Calculated properties

| compound | case | functional | remark | result |
|---|---|---|---|---|
| SiO2 (amorphous, 4.1 surface F per nm²) | reaction Hf(NEtMe)4 → Hf(NEtMe)3* + NEtMe* (opening one of the surface's Si-O bonds; Hf(NEtMe)4 = tetrakis(ethylmethylamido)hafnium), slab cell with a surface area of 1.45 nm² | rev-vdW-DF2//r2SCAN+rVV10 | not checked against measurements; one patch of a glass that a learned potential made; the slab has a lower form | reaction energy (from the separated reactants to the adsorbed products, with the surface annealed) -1.58 eV |
| clean TiN (100) facet | bis(ethylcyclopentadienyl)ruthenium adsorbed on a full inhibitor layer of 2,2,6,6-tetramethyl-3,5-heptanedione (enol) (bound by Hthd → C11H19O2* + ½ H2; 1.7 per nm²), less one molecule per cell,, slab cell with a surface area of 1.78 nm² | optB88-vdW//r2SCAN+rVV10 | not checked against measurements | molecular adsorption energy (negative if bound) -1.56 eV |
| amorphous MoO3, OH coverage 4.1 nm⁻² (native MoOx model) | reaction Hf(NMe2)4 → Hf(NMe2)3* + NMe2* (Hf(NMe2)4 = tetrakis(dimethylamido)hafnium) at a full inhibitor layer of 3-hexyne (bound by hexyne + H* → C6H11*; 2.7 per nm²), less one molecule per cell,, slab cell with a surface area of 1.46 nm² | optB88-vdW//r2SCAN+rVV10 | not checked against measurements; a surface atom is drawn up, over an unknown barrier; from a constrained structure, not a true saddle; one patch of a glass that a learned potential made | transition-state energy (relative to the separated reactants) -1.28 eV; shift of the transition-state energy by the inhibitor (inhibited less uninhibited surface, each at its best site) 0.09 eV |
| W(110) (clean surface) | reaction HfCl4 → HfCl3* + Cl* at a full inhibitor layer of butylsilane (bound by SiH3(nBu) → SiC4H11* + ½ H2; 4.7 per nm²), less one molecule per cell,, slab cell with a surface area of 1.48 nm² | optB88-vdW//r2SCAN+rVV10 | not checked against measurements; from a constrained structure, not a true saddle; the reference layer relaxed to a lower form; the top may be a constrained point on the way into the layer | transition-state energy (relative to the separated reactants) -0.19 eV; shift of the transition-state energy by the inhibitor (inhibited less uninhibited surface, each at its best site) 2.25 eV |
| Si0.5Ge0.5(100)-(2×1), with one H on each dimer atom | reaction Si-H* + Hf(NEtMe)4 → Si-Hf(NEtMe)3* + HNEtMe (Hf(NEtMe)4 = tetrakis(ethylmethylamido)hafnium), 1.22 nm² cell | r2SCAN+rVV10 | this method missed its lab check on barriers; crowded by its periodic images; one random arrangement of the alloy | activation barrier (from the adsorbed state) 0.58 eV |
| OH-covered wurtzite CoO(0001) (5.7 bridging OH/nm²) as a model for the native oxide on Co | reaction O-H* + MoO2Cl2 → O-MoO2Cl* + HCl at a full inhibitor layer of 3-hexyne (bound by hexyne + H* → C6H11*; 2.8 per nm²), less one molecule per cell,, 1.40 nm² slab cell, gas phase at 10 Pa | transition-state theory on r2SCAN+rVV10 | not checked against measurements; other bonds change too; with estimated vibrations | log10 of the reverse rate constant in s⁻¹ (400 °C) 10.0 |
| a-HfO2 with an OH site density of 6.7 sites/nm² | reaction O-H* + SiH3(nBu) → O-SiH2(nBu)* + H2 (SiH3(nBu) = butylsilane), slab cell with a surface area of 1.19 nm² | HSE06-D3(BJ)//r2SCAN+rVV10 | r2SCAN+rVV10 missed its lab check on barriers; a lower path may exist; one patch of a glass that a learned potential made | activation barrier (from the adsorbed state) 1.24 eV; transition-state energy (relative to the separated reactants) 0.19 eV |
| Si(110):H with one Si–H bond per top-layer atom | reaction Ge2H6 → GeH2(GeH3)* + H* (opening one of the surface's Si-Si bonds), 1.25 nm² slab cell, gas phase at 10 Pa | transition-state theory on optB88-vdW//r2SCAN+rVV10 | r2SCAN+rVV10 missed its lab check on sticking probabilities; a higher saddle may lie on the way; other bonds change too; the product can fall back, so it assumes a further step that takes 1 s | log10 of the net rate per site in s⁻¹, ignoring competing reactions (150 °C) -23.2; log10 of the net rate per site in s⁻¹, ignoring competing reactions (250 °C) -18.8; log10 of the net rate per site in s⁻¹, ignoring competing reactions (350 °C) -17.2; log10 of the net rate per site in s⁻¹, ignoring competing reactions (450 °C) -16.5 |
| W-terminated WC(0001), bare | reaction Ru(tmm)(CO)3 → C7H5O3Ru* + H* (by C-H scission; Ru(tmm)(CO)3 = tricarbonyl(trimethylenemethane)ruthenium) at a full inhibitor layer of aniline (bound by aniline → C6H6N* + ½ H2; 3.4 per nm²), less one molecule per cell,, slab cell with a surface area of 0.88 nm² | rev-vdW-DF2//r2SCAN+rVV10 | not checked against measurements; the layer has a lower form | transition-state energy (relative to the separated reactants) -1.26 eV; activation barrier (from the adsorbed state) 0.34 eV; shift of the transition-state energy by the inhibitor (inhibited less uninhibited surface, each at its best site) 4.03 eV; reaction energy (from the separated reactants to the adsorbed products) -2.31 eV |
| Cu(110) (clean surface) | reaction C4H9S* → C4H9* + S* at a full inhibitor layer of butanethiol (bound by BuSH → C4H9S* + ½ H2; 5.6 per nm²), slab cell with a surface area of 1.08 nm² | rev-vdW-DF2//r2SCAN+rVV10 | r2SCAN+rVV10 missed its lab check on layers' densities and losses; a surface atom is also pulled from its site; other bonds change too; the products may lie far above their lowest places | reaction energy (to the adsorbed products) 0.34 eV |
| amorphous Al2O3 with 7.2 OH per nm², carrying the product of O-H* + RuCpEt(CO)2 → O-RuEt(CO)2* + CpH | reaction RuEt(CO)2* + H2 → RuH(CO)2* + C2H6, slab cell with a surface area of 1.11 nm² | rev-vdW-DF2//r2SCAN+rVV10 | not checked against measurements; a higher saddle may lie on the way; one patch of a glass that a learned potential made; the precursor's own reaction is doubtful; the slab has a lower form | activation barrier (from the adsorbed state) 0.65 eV; transition-state energy (relative to the separated reactants) 0.59 eV |
| Ru(0001) (clean surface) | reaction [C8H18O3P]H* + Ru(EtCp)2 → [C8H18O3P]Ru(EtCp)* + EtCpH (Ru(EtCp)2 = bis(ethylcyclopentadienyl)ruthenium) at a full inhibitor layer of octylphosphonic acid (bound by OctPO3H2 → PC8H18O3* + ½ H2; 5.7 per nm²), 1.57 nm² slab cell, gas phase at 10 Pa | transition-state theory on rev-vdW-DF2//r2SCAN+rVV10 | not checked against measurements; a lower path may exist; an inhibitor lifts off the surface, over an unknown barrier; from a constrained structure, not a true saddle; the final products' energy is unknown; with estimated vibrations | log10 of the net rate per site in s⁻¹, ignoring competing reactions (150 °C) -138.1; log10 of the net rate per site in s⁻¹, ignoring competing reactions (250 °C) -112.1; log10 of the net rate per site in s⁻¹, ignoring competing reactions (350 °C) -94.3 |
| hydroxylated monoclinic ZrO2(-111), with 4.5 bridging OH per nm², carrying the product of O-H* + MoOF4 → O-MoOF3* + HF | reaction MoOF3* + H2 → MoHOF2* + HF, 1.33 nm² cell | ωB97M-V//r2SCAN+rVV10 | not checked against measurements | reaction energy (from the separated reactants to the adsorbed products) 0.92 eV; reaction energy (from the separated reactants to the separated products) 1.35 eV; desorption energy of the gaseous product 0.42 eV |
| Mo(110) (clean surface) | MoCl5 adsorbed on a full inhibitor layer of (dimethylamino)dimethyl(3,3,3-trifluoropropyl)silane (bound by SiMe2(C2H4CF3)(NMe2) → SiC7H15NF3* + ½ H2; 2.0 per nm²), slab cell with a surface area of 1.54 nm² | r2SCAN+rVV10 | the adsorbed precursor is ionized, so this holds only at about one per cell | shortest distance from the molecule's Cl to an inhibitor's H 2.56 Å; height of the precursor's Mo above the undisturbed layer's top heavy atom -0.5 Å; net Bader charge of the adsorbed molecule -0.87 e |
| Pt(111) (clean surface) | reaction C2H3O2* + H2 → AcOH + H* at a full inhibitor layer of acetic acid (bound by AcOH → C2H3O2* + ½ H2; 7.2 per nm²), 1.67 nm² slab cell, gas phase at 10 Pa | transition-state theory on optB88-vdW//r2SCAN+rVV10 | r2SCAN+rVV10 missed its lab check on layers' densities and losses; a bond of the adsorbed molecule is much longer than in the gas | Arrhenius activation energy of the reaction from the adsorbed state (250 °C) 0.13 eV; log10 of the rate constant of the reaction from the adsorbed state in s⁻¹ (250 °C) 12.2 |
| a-Si3N4 with 4.3 NH2/nm² and 4.3 NH/nm² | reaction N-H* + Ru(EtCp)2 → N-Ru(EtCp)* + EtCpH (Ru(EtCp)2 = bis(ethylcyclopentadienyl)ruthenium) at a full inhibitor layer of phenol (bound by phenol → C6H5O* + H*; 1.7 per nm²), less one molecule per cell,, slab cell with a surface area of 1.16 nm² | ωB97M-V//r2SCAN+rVV10 | not checked against measurements; an unconfirmed saddle; its edge-sharing tetrahedra may be unusually reactive; one patch of a glass that a learned potential made; the slab has a lower form | transition-state energy (relative to the separated reactants) 1.54 eV; activation barrier (from the adsorbed state) 2.90 eV; shift of the transition-state energy by the inhibitor (inhibited less uninhibited surface, each at its best site) -0.44 eV |
| bare NiSi(010) surface, indexed in Pnma with b as the shortest axis | reaction Hf(NMe2)4 → C8H23HfN4* + H* (by C-H scission; Hf(NMe2)4 = tetrakis(dimethylamido)hafnium) at a full inhibitor layer of butanethiol (bound by BuSH → C4H9S* + H*; 4.4 per nm²), slab cell with a surface area of 1.13 nm² | optB88-vdW//r2SCAN+rVV10 | not checked against measurements; the slab has a lower form | transition-state energy (relative to the separated reactants) 1.61 eV; shift of the transition-state energy by the inhibitor (inhibited less uninhibited surface, each at its best site) 3.18 eV |